At the SCAN+rVV10 level, a neutral vacancy on the O sublattice (site 3 of 6) in Cd3 Mg1 O6 Zn2 (No. 6) (24-atom simulation cell, with respect to the elemental phases) (remark: doubtful: it includes the strain energy of another functional's geometry) shows a ΔE_f of 2.91 eV.

At the r2SCAN level, a Mo-for-Cu substitution in infinite-layer CaCuO2 (1-in-8 replacement) shows an average DOS within approximately ±0.4 eV of the Fermi level of 0.252 states/eV per atom.

According to r2SCAN, In2 Ir3 Zr2 (No. 166) has an average DOS within approximately ±0.4 eV of the Fermi level of 0.310 states/eV per atom.

According to r2SCAN+D4, Cd1 S2 Se1 Zn2(11-20) surface (No. 160) (slab thickness = 3.9 Å) has a calculated lowest direct bandgap of 3.018 eV.

At the BLYP level, C1 Nb2 Sb1(11-20) surface (No. 166) (slab thickness = 11.4 Å) shows an average DOS within approximately ±0.2 eV of the Fermi level of 0.728 states/eV per atom.

At the PBEsol level, Al1 Ga4 P4 Sb1 (No. 8) shows a volume per atom of 21.7 Å³ per atom.

According to HSE06, Br6 Na1 Rb2 Rh1(11-20) surface (No. 164) (slab thickness = 11.0 Å) has a surface formation energy of 0.12 J/m².

According to HSE06, a neutral Au self-interstitial in Au1 Ca2 Ge4 Pt3 (No. 115) (30-atom simulation cell, with respect to the elemental phases) (remark: doubtful: it includes the strain energy of another functional's geometry) has a ΔE_f of 1.76 eV.

According to PBEsol, a neutral Cu antisite on the Ca site (3-fold site) in Ca2 Cu2 Sr1 (No. 9) (periodic cell with 30 atoms) has an average DOS within approximately ±0.4 eV of the Fermi level of 0.634 states/eV per atom.

According to r2SCAN, scandium digermanide(001) surface (No. 63) (slab thickness = 3.8 Å) has an average DOS within approximately ±0.2 eV of the Fermi level of 0.190 states/eV per atom.

According to optB86b-vdW, Ca5 P2 Sb1 (No. 69) has an average DOS within approximately ±0.4 eV of the Fermi level of 0.285 states/eV per atom.

According to r2SCAN+rVV10, the (010) surface of CoNiAs (Pnma) (7.0 Å film) has a surface formation energy of 2.03 J/m².